Calculated properties

crystal	space group	theory	result
Ba₂Pd₆AlAs	R-3m, no. 166	r2SCAN	Ba 5p orbital occupancy per atom 6.0; normalized first moment of the occupied Ba 5p projected density of states about EF -13.43 eV; Pd 4d orbital occupancy per atom 9.5; normalized first moment of the occupied Pd 4d projected density of states about EF -2.49 eV; Al 3p orbital occupancy per atom 2.2; normalized first moment of the occupied Al 3p projected density of states about EF -2.40 eV
Cr₃GaC	Pm-3m, no. 221	r2SCAN	magnetic moment per atom 1.48 Bohr magnetons per atom
Zr₄CoAu	P4/mcc, no. 124	r2SCAN	CIE L* 80; CIE a* 1; yellowness (b*) 3; CIELAB chroma C* 3
C₁₈H₁₆B₂F₈N₄	P-1, no. 2	r²SCAN+rVV10	electron density-of-states effective mass 8.7 m₀; effective density of states for electrons at room temperature 6.5e+20 cm⁻³; energy offset of the second conduction band from the first 0.16 eV; effective mass of holes 1.7 m₀; valence-band density-of-states effective mass 2.2 m₀; valence band effective density of states Nv at room temperature 8.4e+19 cm⁻³